First-principles data

HSE06+D3(BJ) predicts that trigonal ordered Hf0.8Zr0.2S1.8Te0.2 (space group P3m1) has a calculated energy band gap of 0.00 eV.
PBEsol+DMFT gives MnZnCl2 (space group C2/m) a largest lasting magnetic moment of any d shell in the paramagnetic regime of 4.852 μB and a highest instantaneous on-site magnetic moment of the d electrons of 4.866 μB.
HSE06+D3(BJ) gives monoclinic ordered Sr0.5Ca0.5Bi2O4 (space group Cm) ((100)-plane biaxial strain: -1.2%) a calculated energy band gap of 3.78 eV.
DFT-LDA gives TiNi2Si2 (space group P4/mbm) (on the lattice of MoNi2Si2) a calculated energy band gap of 0.00 eV.